InGaAs2 (indium gallium arsenide), PKA on the As sublattice, CuAu-ordered zinc blende structure, bonded to 2 Ga and 2 In, 144-atom cell at 0 K, kicked along [1 -0.15 -0.7], 42° from pointing at a bonded neighbour, on a line that passes 1.1 Å from the As atom 4.2 Å ahead
functional: r²SCAN molecular dynamics
peak displacement of the struck atom (17.2 eV recoil): 7.22 Å